Computed values

When Al₂NP (R3m) (ordered, space group Pm, 50% unlike pairs) is calculated with revPBE+D3(BJ), the calculated band gap E_g is 0.0 eV.
We ran DFT (PBEsol) on 18H-carborundum (+2% biaxial strain parallel to (112̄0), zero out-of-plane strain) and found that its calculated band gap E_g is 1.7 eV. As measured, unstrained SiC (3C) has a band gap of 2.3 eV (indirect; same value listed for 0 K and room temperature).